Simulation summary

compound	space group	functional	result
Zr2Au2Zn15	R-3m, rhombohedral	r²SCAN	CIE 1976 lightness 76; CIELAB a* 2; CIELAB yellow-blue coordinate b* -2; C* 2
C7H10N2O6	P2_1, monoclinic	HSE	theoretical E_g^dir 6.04 eV; theoretical E_g (with SOC) 6.04 eV
CuMgMn4O8	P1, triclinic	HSE	magnitude of the largest Mn magnetic moment within atomic spheres 3.96 μ_B; magnitude of the largest Cu magnetic moment within atomic spheres 0.73 μ_B; magnitude of the largest O magnetic moment within atomic spheres 0.10 μ_B
Ba3AlHO4	Pnma, orthorhombic	r²SCAN	E_g (r2SCAN, no SOC) 4.55 eV
PbSb2O6-type CaSb2O6	-	r²SCAN	⟨V_Bader⟩(Ca) 12.5 Å^3; ⟨V_Bader⟩(Sb) 9.0 Å^3; ⟨V_Bader⟩(O) 15.0 Å^3
Sc3Zn3C	Fd-3m	r²SCAN	scandium 3d occupation number per atom 1.9; band center ε_3d − E_F of occupied Sc states -1.86 eV; zinc 3d occupation number per atom 9.9; band center ε_3d − E_F of occupied Zn states -7.25 eV; carbon 2p occupation number per atom 3.6; band center ε_2p − E_F of occupied C states -2.45 eV
Ba6Ca7	R-3m, rhombohedral	r²SCAN	magnetic polarization J 0.014 T; degree of spin polarisation at the Fermi energy 6 %
Rb2CuSbCl6	Fm-3m, cubic	r2SCAN+rVV10	rubidium 4p occupation number per atom 6.0; DOS-weighted average of E − E_VBM over occupied Rb 4p states -11.44 eV; copper 3d occupation number per atom 9.8; DOS-weighted average of E − E_VBM over occupied Cu 3d states -1.45 eV; antimony 5s occupation number per atom 1.9; DOS-weighted average of E − E_VBM over occupied Sb 5s states -8.61 eV
Ba2Ag3AuSb4	P-4m2, tetragonal	r2SCAN+rVV10	imaginary part of the dielectric constant due to interband transitions at 0.5 eV 42; imaginary part of the dielectric constant due to interband transitions at 0.75 eV 24; imaginary part of the dielectric constant due to interband transitions at 1 eV 9.4; imaginary part of the dielectric constant due to interband transitions at 1.25 eV 5.5; imaginary part of the dielectric constant due to interband transitions at 1.5 eV 5.6; imaginary part of the dielectric constant due to interband transitions at 2 eV 11
Li4Y3USe8	R-3m, rhombohedral	r²SCAN	U-site μ_spin magnitude (incl. SOC) 2.46 μ_B
LaI2F	P6_3/mmc, hexagonal	r2SCAN+rVV10	effective mass of conduction electrons within the a–b plane 1.6 m_e; c-axis electron effective mass 1.9 m_e
Bi14O20(SeO4)	P1, triclinic	r2SCAN with spin–orbit coupling	spin splitting ΔE_VB 49 meV; conduction-band spin splitting Δ_c 3 meV; conduction-band spin-splitting coefficient α 0.12 eV Å